crystal, space group, system, functional, remark, result
(100) tetragonal Cu₅Ni₄ surface, I4/mmm, 11.2 Å slab, r²SCAN, -, net magnetization 0.2 μB per atom
(100) orthorhombic BeGeN₂ surface, Pna2₁, 10.3 Å slab, HISS, doubtful: it includes the strain energy of another functional's geometry, specific surface energy 2.3 J/m2
HfGeO4, I41/amd, "Si substituting for Ge, 1 in 8", B3LYP, -, calculated widest gap in the density of states around EF 6.492 eV; calculated energy gap between occupied and unoccupied states 6.492 eV
monoclinic S₅Te₂Zn₇, Cm, "I(Te) center (site 2 of 2), x_I = 16.7%", r²SCAN, -, cell parameter a 17.13 angstrom; cell length b 3.957 angstrom; cell parameter along the c axis 9.781 angstrom; average of the 4 shortest interatomic distances from the doping site 2.798 angstrom; volumetric strain based on volume per atom 0.927 %